{"compound": "Ti4IrAu", "space_group": "P4/mmm", "method": "PET-OMat-S (machine-learned potential)", "softest optical mode frequency at q = 0 (negative if unstable) [1/cm]": 66.50}
{"compound": "Mg2GeO4", "space_group": "Fd-3m", "system": "at 9 GPa", "method": "PBEsol", "softest optical mode frequency at q = 0 (negative if unstable) [1/cm]": 212.3, "direction-averaged lattice contribution to the thermal conductivity at 300 K [W/m-K]": 47.22, "isotopically pure lattice thermal conductivity κ_pure at 300 K, averaged over x, y and z [W/m-K]": 49.97}
{"compound": "rhombohedral ordered Mg₀.₂Cd₀.₈Se", "space_group": "R3m", "method": "PET-OMAD-S (machine-learned potential)", "softest optical mode frequency at q = 0 (negative if unstable) [1/cm]": 23.05}
{"compound": "rhombohedral BiScSb₂S₆", "space_group": "R3m", "method": "SevenNet-l3i5+D3(BJ) (machine-learned potential)", "softest optical mode frequency at q = 0 (negative if unstable) [1/cm]": 25.68}